First-principles data

With rev-vdW-DF2//r²SCAN+rVV10, we obtain for a neutral Bi atom on Si's site in clean Si(001)-2x1, P top layer (lateral cell area of 2.36 nm²) (remark: r2SCAN+rVV10 missed its lab check; includes a rearrangement of the surface) an E_seg, 9th → 3rd layer, under a dimer row (negative if favorable) of 0.33 eV.
With HSE06-D3(BJ)//r²SCAN+rVV10, we obtain for a neutral Te atom on Si's site in clean Si(001)-2x1, As top layer (lateral cell area of 2.36 nm²) (remark: r2SCAN+rVV10 missed its lab check; includes a rearrangement of the surface) an E_seg, 9th → 3rd layer, under a dimer row (negative if favorable) of -0.15 eV.